Relaxed structures from a DFT study of F2 adsorbed on bare rutile TiO2(110)

They can include metastable forms and reference structures, such as a clean host or a free molecule. Learned potentials proposed many of the starting structures, and made any amorphous part.

A slab (F2H12O78Ti36), relaxed in r2SCAN+rVV10 with the first 54 atoms held:
128
Lattice="10.9719 0 0 3.3121 10.4601 0 0 0 27" pbc="T T F"
H 0.693 0.504 5
H 3.074 2.247 5
H 5.455 3.991 5
H 7.835 5.734 5
H 10.216 7.477 5
H 12.597 9.221 5
H 6.201 1.511 5.433
O 2.484 1.582 5.391
O 4.865 3.325 5.391
H 8.581 3.255 5.433
H 10.962 4.998 5.433
O 7.245 5.068 5.391
H 2.371 6.741 5.433
O 9.626 6.812 5.391
H 4.751 8.485 5.433
O 12.007 8.555 5.391
H 7.132 10.228 5.433
O 3.415 10.299 5.391
O 6.676 0.872 6.001
O 9.057 2.615 6.001
O 11.438 4.358 6.001
O 2.846 6.102 6.001
O 5.227 7.845 6.001
O 7.608 9.588 6.001
Ti 0 0 7.27
Ti 5.486 0 7.27
O 9.032 0.152 7.27
O 4.321 1.591 7.27
Ti 2.381 1.743 7.27
Ti 7.867 1.743 7.27
O 11.413 1.895 7.27
O 6.701 3.335 7.27
Ti 4.761 3.487 7.27
Ti 10.247 3.487 7.27
O 2.821 3.639 7.27
O 9.082 5.078 7.27
Ti 1.656 5.23 7.27
Ti 7.142 5.23 7.27
O 5.202 5.382 7.27
O 11.463 6.821 7.27
Ti 4.037 6.973 7.27
Ti 9.523 6.973 7.27
O 7.583 7.125 7.27
O 2.871 8.565 7.27
Ti 6.417 8.717 7.27
Ti 11.903 8.717 7.27
O 9.963 8.869 7.27
O 5.252 10.308 7.27
O 6.676 0.872 8.538
O 9.057 2.615 8.538
O 11.438 4.358 8.538
O 2.846 6.102 8.538
O 5.227 7.845 8.538
O 7.608 9.588 8.538
O 2.406 1.732 9.309
O 4.782 3.473 9.311
O 7.16 5.214 9.309
O 9.545 6.96 9.306
O 11.925 8.703 9.308
O 3.333 10.446 9.306
O 8.645 0.691 10.55
Ti 1.234 0.836 10.462
O 11.027 2.435 10.548
Ti 3.615 2.581 10.479
Ti 5.988 4.314 10.479
Ti 8.37 6.061 10.461
Ti 10.753 7.807 10.468
Ti 13.136 9.549 10.468
O 4.741 1.03 10.568
O 7.122 2.772 10.57
O 2.433 4.178 10.556
O 9.499 4.515 10.562
O 4.814 5.922 10.551
O 11.883 6.26 10.564
O 7.195 7.666 10.551
O 3.292 8.003 10.565
O 9.575 9.407 10.551
O 5.671 9.743 10.565
Ti 6.709 0.835 10.687
Ti 9.091 2.578 10.686
Ti 11.469 4.326 10.685
Ti 2.88 6.067 10.687
Ti 5.261 7.809 10.687
Ti 7.639 9.556 10.689
O 2.394 1.728 11.843
O 7.156 5.232 11.843
O 9.537 6.967 11.845
O 11.918 8.71 11.846
O 3.327 10.453 11.845
O 4.776 3.483 11.857
O 6.7 0.843 12.528
O 9.09 2.589 12.526
O 11.451 4.342 12.526
O 2.872 6.087 12.529
O 5.25 7.816 12.533
O 7.63 9.569 12.531
Ti 2.394 1.729 13.637
Ti 7.177 5.207 13.636
Ti 9.54 6.965 13.638
Ti 11.921 8.703 13.641
Ti 3.332 10.447 13.638
Ti 4.777 3.459 13.67
O 6.71 3.358 13.908
O 2.854 3.58 13.928
O 9.081 0.095 13.969
O 4.306 1.615 13.958
Ti 7.89 1.727 14.01
O 11.461 1.838 13.969
Ti 10.27 3.47 14.014
O 9.076 5.104 13.956
Ti 1.675 5.216 14.01
O 5.26 5.331 13.988
O 11.453 6.848 13.956
Ti 4.051 6.97 14.019
O 7.636 7.071 13.968
O 2.86 8.59 13.961
Ti 6.439 8.699 14.019
O 10.014 8.815 13.972
O 5.239 10.329 13.954
Ti 8.82 10.444 14.018
O 6.69 0.87 15.076
O 9.072 2.606 15.075
O 11.459 4.343 15.075
O 2.865 6.084 15.075
O 5.244 7.835 15.082
O 7.626 9.577 15.08
F 4.862 4.006 15.916
F 4.543 2.952 16.852

A slab (F2H12O78Ti36), relaxed in r2SCAN+rVV10 with the first 54 atoms held:
128
Lattice="10.9719 0 0 3.3121 10.4601 0 0 0 27" pbc="T T F"
H 0.693 0.504 5
H 3.074 2.247 5
H 5.455 3.991 5
H 7.835 5.734 5
H 10.216 7.477 5
H 12.597 9.221 5
H 6.201 1.511 5.433
O 2.484 1.582 5.391
O 4.865 3.325 5.391
H 8.581 3.255 5.433
H 10.962 4.998 5.433
O 7.245 5.068 5.391
H 2.371 6.741 5.433
O 9.626 6.812 5.391
H 4.751 8.485 5.433
O 12.007 8.555 5.391
H 7.132 10.228 5.433
O 3.415 10.299 5.391
O 6.676 0.872 6.001
O 9.057 2.615 6.001
O 11.438 4.358 6.001
O 2.846 6.102 6.001
O 5.227 7.845 6.001
O 7.608 9.588 6.001
Ti 0 0 7.27
Ti 5.486 0 7.27
O 9.032 0.152 7.27
O 4.321 1.591 7.27
Ti 2.381 1.743 7.27
Ti 7.867 1.743 7.27
O 11.413 1.895 7.27
O 6.701 3.335 7.27
Ti 4.761 3.487 7.27
Ti 10.247 3.487 7.27
O 2.821 3.639 7.27
O 9.082 5.078 7.27
Ti 1.656 5.23 7.27
Ti 7.142 5.23 7.27
O 5.202 5.382 7.27
O 11.463 6.821 7.27
Ti 4.037 6.973 7.27
Ti 9.523 6.973 7.27
O 7.583 7.125 7.27
O 2.871 8.565 7.27
Ti 6.417 8.717 7.27
Ti 11.903 8.717 7.27
O 9.963 8.869 7.27
O 5.252 10.308 7.27
O 6.676 0.872 8.538
O 9.057 2.615 8.538
O 11.438 4.358 8.538
O 2.846 6.102 8.538
O 5.227 7.845 8.538
O 7.608 9.588 8.538
O 2.402 1.73 9.304
O 4.784 3.474 9.294
O 7.18 5.225 9.299
O 9.546 6.959 9.316
O 11.912 8.69 9.3
O 3.333 10.445 9.294
Ti 6.012 4.375 10.415
Ti 13.079 9.544 10.416
O 8.632 0.694 10.527
Ti 1.199 0.858 10.465
O 11.023 2.433 10.541
Ti 3.605 2.605 10.466
O 2.437 4.18 10.541
O 4.817 5.934 10.527
O 7.179 7.675 10.549
O 9.572 9.427 10.549
Ti 6.704 0.852 10.582
O 4.746 1.034 10.554
O 7.124 2.766 10.556
O 9.505 4.499 10.58
Ti 8.418 6.131 10.58
O 11.898 6.25 10.58
Ti 5.246 7.83 10.582
Ti 10.677 7.782 10.579
O 3.296 7.998 10.556
O 5.666 9.741 10.554
Ti 9.072 2.606 10.678
Ti 11.462 4.339 10.674
Ti 2.865 6.085 10.678
Ti 7.624 9.577 10.707
O 2.399 1.732 11.837
O 4.775 3.487 11.834
O 7.132 5.226 11.833
O 9.537 6.968 11.848
O 11.924 8.736 11.833
O 3.322 10.457 11.834
O 6.703 0.853 12.515
O 9.084 2.566 12.532
O 11.481 4.311 12.527
O 2.896 6.069 12.532
O 5.247 7.823 12.516
O 7.619 9.585 12.536
Ti 2.426 1.694 13.631
Ti 4.784 3.481 13.62
Ti 7.17 5.223 13.624
Ti 11.914 8.697 13.624
Ti 3.324 10.446 13.62
Ti 5.648 0.059 13.866
O 4.33 1.589 13.923
O 6.702 3.362 13.939
O 9.049 5.057 13.876
O 11.505 6.855 13.876
O 2.858 8.581 13.94
Ti 6.324 8.589 13.867
O 5.263 10.308 13.923
O 9.092 0.105 13.961
Ti 7.938 1.768 14.01
O 11.48 1.829 13.971
Ti 10.294 3.466 13.996
O 2.876 3.563 13.971
Ti 1.674 5.188 13.996
O 5.24 5.32 13.961
Ti 4.004 6.923 14.01
O 7.613 7.085 13.966
O 10.004 8.836 13.966
Ti 9.57 6.921 14.129
O 6.705 0.864 15.05
O 9.098 2.611 15.085
O 11.442 4.365 15.068
O 2.849 6.07 15.085
O 5.237 7.824 15.051
O 7.531 9.705 15.135
F 9.671 6.783 15.871
F 8.121 8.902 16.154

A slab (F2H12O78Ti36), relaxed in r2SCAN+rVV10 with the first 54 atoms held:
128
Lattice="10.9719 0 0 3.3121 10.4601 0 0 0 27" pbc="T T F"
H 0.693 0.504 5
H 3.074 2.247 5
H 5.455 3.991 5
H 7.835 5.734 5
H 10.216 7.477 5
H 12.597 9.221 5
H 6.201 1.511 5.433
O 2.484 1.582 5.391
O 4.865 3.325 5.391
H 8.581 3.255 5.433
H 10.962 4.998 5.433
O 7.245 5.068 5.391
H 2.371 6.741 5.433
O 9.626 6.812 5.391
H 4.751 8.485 5.433
O 12.007 8.555 5.391
H 7.132 10.228 5.433
O 3.415 10.299 5.391
O 6.676 0.872 6.001
O 9.057 2.615 6.001
O 11.438 4.358 6.001
O 2.846 6.102 6.001
O 5.227 7.845 6.001
O 7.608 9.588 6.001
Ti 0 0 7.27
Ti 5.486 0 7.27
O 9.032 0.152 7.27
O 4.321 1.591 7.27
Ti 2.381 1.743 7.27
Ti 7.867 1.743 7.27
O 11.413 1.895 7.27
O 6.701 3.335 7.27
Ti 4.761 3.487 7.27
Ti 10.247 3.487 7.27
O 2.821 3.639 7.27
O 9.082 5.078 7.27
Ti 1.656 5.23 7.27
Ti 7.142 5.23 7.27
O 5.202 5.382 7.27
O 11.463 6.821 7.27
Ti 4.037 6.973 7.27
Ti 9.523 6.973 7.27
O 7.583 7.125 7.27
O 2.871 8.565 7.27
Ti 6.417 8.717 7.27
Ti 11.903 8.717 7.27
O 9.963 8.869 7.27
O 5.252 10.308 7.27
O 6.676 0.872 8.538
O 9.057 2.615 8.538
O 11.438 4.358 8.538
O 2.846 6.102 8.538
O 5.227 7.845 8.538
O 7.608 9.588 8.538
O 2.403 1.73 9.311
O 4.779 3.47 9.309
O 7.164 5.216 9.306
O 9.544 6.96 9.308
O 11.924 8.703 9.306
O 3.337 10.449 9.309
Ti 1.238 0.835 10.479
Ti 3.606 2.574 10.479
Ti 5.989 4.319 10.462
O 4.814 5.919 10.548
Ti 8.373 6.061 10.468
O 7.196 7.664 10.55
Ti 10.753 7.808 10.468
Ti 13.137 9.552 10.461
O 8.643 0.692 10.551
O 4.739 1.028 10.568
O 11.025 2.436 10.551
O 7.123 2.773 10.565
O 2.434 4.179 10.556
O 9.5 4.515 10.565
O 11.881 6.259 10.564
O 3.292 8.005 10.562
O 9.578 9.409 10.551
O 5.672 9.745 10.57
Ti 6.708 0.84 10.689
Ti 9.091 2.578 10.687
Ti 11.47 4.323 10.687
Ti 2.877 6.07 10.686
Ti 5.261 7.808 10.686
Ti 7.642 9.553 10.687
O 4.784 3.479 11.843
O 7.157 5.223 11.844
O 9.537 6.966 11.846
O 11.918 8.71 11.844
O 3.318 10.457 11.843
O 2.393 1.737 11.857
O 6.697 0.852 12.531
O 9.088 2.591 12.533
O 11.454 4.337 12.529
O 2.867 6.091 12.526
O 5.252 7.813 12.526
O 7.638 9.564 12.528
Ti 4.782 3.479 13.637
Ti 7.161 5.215 13.638
Ti 9.542 6.961 13.64
Ti 11.918 8.706 13.638
Ti 3.335 10.428 13.635
Ti 2.415 1.727 13.67
O 2.879 3.598 13.928
O 5.239 10.315 13.908
O 9.079 0.093 13.968
O 4.313 1.621 13.96
Ti 7.889 1.726 14.019
O 11.455 1.833 13.988
O 6.697 3.362 13.954
Ti 10.259 3.482 14.019
O 9.072 5.105 13.961
Ti 1.675 5.217 14.01
O 5.254 5.327 13.969
O 11.451 6.848 13.956
Ti 4.058 6.956 14.014
O 7.633 7.07 13.969
O 2.86 8.587 13.956
Ti 6.438 8.698 14.011
O 10.011 8.813 13.972
Ti 8.819 10.443 14.018
O 6.693 0.859 15.08
O 9.072 2.605 15.081
O 11.46 4.345 15.075
O 2.865 6.085 15.075
O 5.242 7.836 15.075
O 7.616 9.584 15.076
F 1.852 1.814 15.914
F 2.942 1.817 16.862

A slab (F2H12O78Ti36), relaxed in r2SCAN+rVV10 with the first 54 atoms held:
128
Lattice="10.9719 0 0 3.3121 10.4601 0 0 0 27" pbc="T T F"
H 0.693 0.504 5
H 3.074 2.247 5
H 5.455 3.991 5
H 7.835 5.734 5
H 10.216 7.477 5
H 12.597 9.221 5
H 6.201 1.511 5.433
O 2.484 1.582 5.391
O 4.865 3.325 5.391
H 8.581 3.255 5.433
H 10.962 4.998 5.433
O 7.245 5.068 5.391
H 2.371 6.741 5.433
O 9.626 6.812 5.391
H 4.751 8.485 5.433
O 12.007 8.555 5.391
H 7.132 10.228 5.433
O 3.415 10.299 5.391
O 6.676 0.872 6.001
O 9.057 2.615 6.001
O 11.438 4.358 6.001
O 2.846 6.102 6.001
O 5.227 7.845 6.001
O 7.608 9.588 6.001
Ti 0 0 7.27
Ti 5.486 0 7.27
O 9.032 0.152 7.27
O 4.321 1.591 7.27
Ti 2.381 1.743 7.27
Ti 7.867 1.743 7.27
O 11.413 1.895 7.27
O 6.701 3.335 7.27
Ti 4.761 3.487 7.27
Ti 10.247 3.487 7.27
O 2.821 3.639 7.27
O 9.082 5.078 7.27
Ti 1.656 5.23 7.27
Ti 7.142 5.23 7.27
O 5.202 5.382 7.27
O 11.463 6.821 7.27
Ti 4.037 6.973 7.27
Ti 9.523 6.973 7.27
O 7.583 7.125 7.27
O 2.871 8.565 7.27
Ti 6.417 8.717 7.27
Ti 11.903 8.717 7.27
O 9.963 8.869 7.27
O 5.252 10.308 7.27
O 6.676 0.872 8.538
O 9.057 2.615 8.538
O 11.438 4.358 8.538
O 2.846 6.102 8.538
O 5.227 7.845 8.538
O 7.608 9.588 8.538
O 2.396 1.73 9.308
O 4.781 3.477 9.306
O 7.161 5.22 9.308
O 9.54 6.963 9.306
O 11.926 8.71 9.308
O 3.33 10.45 9.311
Ti 1.223 0.832 10.478
Ti 3.608 2.576 10.461
Ti 5.992 4.319 10.468
Ti 8.372 6.066 10.467
Ti 10.757 7.809 10.461
Ti 13.139 9.553 10.479
O 8.643 0.695 10.557
O 4.739 1.031 10.56
O 11.024 2.438 10.56
O 7.118 2.774 10.56
O 2.431 4.178 10.553
O 9.499 4.519 10.559
O 4.814 5.924 10.554
O 11.881 6.263 10.558
O 7.194 7.668 10.555
O 3.289 8.004 10.566
O 9.571 9.411 10.555
O 5.67 9.748 10.56
Ti 6.708 0.837 10.688
Ti 9.087 2.583 10.688
Ti 11.467 4.329 10.685
Ti 2.88 6.067 10.685
Ti 5.259 7.814 10.687
Ti 7.637 9.559 10.686
O 2.403 1.733 11.844
O 4.776 3.48 11.844
O 7.156 5.224 11.846
O 9.537 6.967 11.844
O 11.909 8.712 11.842
O 3.33 10.452 11.857
O 6.694 0.858 12.531
O 9.065 2.606 12.528
O 11.452 4.358 12.526
O 2.864 6.079 12.526
O 5.25 7.834 12.529
O 7.616 9.579 12.532
Ti 2.39 1.755 13.636
Ti 4.78 3.476 13.638
Ti 7.156 5.221 13.64
Ti 9.537 6.967 13.638
Ti 11.915 8.704 13.637
Ti 3.311 10.455 13.67
O 11.46 1.865 13.914
O 2.848 8.582 13.92
O 9.074 0.099 13.966
O 4.308 1.627 13.96
Ti 7.879 1.738 14.018
O 6.689 3.367 13.964
Ti 10.261 3.483 14.011
O 2.867 3.593 13.964
O 9.066 5.11 13.961
Ti 1.669 5.226 14.014
O 5.248 5.332 13.962
O 11.446 6.853 13.961
Ti 4.051 6.965 14.01
O 7.627 7.075 13.968
Ti 6.441 8.699 14.018
O 10.003 8.818 13.961
O 5.244 10.347 13.983
Ti 8.81 10.455 14.018
O 6.691 0.864 15.08
O 9.08 2.6 15.076
O 11.454 4.348 15.075
O 2.859 6.099 15.075
O 5.237 7.838 15.074
O 7.625 9.578 15.081
F 3.886 10.358 15.906
F 13.773 10.356 16.862
